Computed values

Formula & Case & Theory & Remark & Result \\
\hline
SiO$_{2}$/Si(001) structure after nitridation & Si atom (bonded to 3 Si at 2.37 to 2.41 Å; 0.0 Å from the defect's centre; 1.0 Å into the Si from the interface) at a Si dangling bond (backed by three Si) (charge -1; 1.0 Å into the Si from the interface) in a stack & HSE06 ΔSCF & atoms' shifts narrowly missed their lab check; one small model of the interface; the frozen core made Si's shifts 12% too large in test molecules & core-level Si 2p binding-energy shift (relative to the same atom without the defect) -1.52 eV \\
Si-I & Cd$_{Si}$ defect, charge -2, atom: Si with 3 Si at 2.32 Å and 1 Cd at 2.48 Å, 2.5 Å from the defect & HSE06 ΔSCF on r²SCAN geometries & such values missed their lab check; one k-point can split like atoms by about 0.3 eV; the frozen core may make Si's shifts 10 to 20% too large & core-level Si 2p binding-energy shift (relative to the perfect crystal) -1.39 eV \\
(001)Si/HfSiO$_{4}$ structure & Si atom (bonded to 4 O at 1.60 to 1.63 Å; 7.6 Å into the amorphous HfSiO4 from the interface) in a stack & HSE06 ΔSCF & atoms' shifts narrowly missed their lab check; one small model of the interface; the frozen core made Si's shifts 12% too large in test molecules; includes this model's interface dipole & core-level Si 2p binding-energy shift (relative to the mean line inside the Si) 3.18 eV \\
4H-SiC with SiO$_{2}$ films on its polar faces & Si atom (bonded to 1 O at 1.69 Å, 1 H at 1.72 Å and 3 C at 1.90 to 1.91 Å; bonded to the added H; 0.8 Å into the 4H-SiC from the interface at the Si face (0001) of 4H-SiC) at interstitial H (charge -1; 2.5 Å into the 4H-SiC from the interface at the Si face (0001) of 4H-SiC) in a stack & r²SCAN ΔSCF on HSE06 geometries & atoms' shifts narrowly missed their lab check; one small model of the interface; the frozen core made Si's shifts 12% too large in test molecules & core-level Si 2p binding-energy shift (relative to the mean line inside the 4H-SiC without the defect) -0.30 eV \\
HfO$_{2}$/SiO$_{2}$ on Si$_{0.75}$Ge$_{0.25}$(001) pseudomorphically strained to Si & Si atom (bonded to 4 O at 1.62 to 1.63 Å; 2.4 Å into the amorphous SiO2 from the Si0.75Ge0.25/SiO2 interface at the channel's lower face) in a stack & r²SCAN ΔSCF on HSE06 geometries & atoms' shifts narrowly missed their lab check; one small model of the interface; the alloy is an ordered stand-in; the frozen core made Si's shifts 12% too large in test molecules; includes this model's interface dipole & core-level Si 2p binding-energy shift (relative to the mean line inside the Si0.75Ge0.25) 3.97 eV \\
SiO2 on the polar faces of GaN & Si atom (bonded to 3 O at 1.55 to 1.64 Å and 1 N at 1.78 Å; 1.1 Å into the amorphous SiO2 from the interface at the N face (000-1) of GaN) in a stack & r²SCAN ΔSCF on HSE06 geometries & atoms' shifts narrowly missed their lab check; one small model of the interface; the frozen core made Si's shifts 12% too large in test molecules & core-level Si 2p binding-energy shift (relative to the mean line inside the amorphous SiO2) -0.81 eV \\